Simulation summary

crystal, system, theory, remark, CQ(¹¹⁵In) [MHz], η
bixbyite diindium trioxide, "point defect Tc_In, charge +3, spin 1/2, on the In site with 6 O at a mean 2.19 Å, about C2 symmetry, nucleus: In with 5 O at 2.08 to 2.20 Å, 3.48 Å from the atom with the most spin, mean of 2 alike", HSE, "the sign means little, as η is near 1", 79.2, 0.98